- gaseous Y(NH2)(OiPr)2⁻, doublet, anion of: amidodiisopropoxoyttrium: ωB97X-D3(BJ) Hirshfeld charge of the yttrium atom 0.21 e, Hirshfeld charge on the NH2 ligand -0.37 e, Hirshfeld charge on each isopropoxo ligand -0.42 e, Hirshfeld atomic spin population of yttrium 0.92, Hirshfeld ρ_spin(NH2) 0.02, Hirshfeld spin population on each isopropoxo ligand 0.03